First-principles data

According to r²SCAN, AgGaAl4S8 (P-42m) has a magnetic moment of 0.00 μB per atom.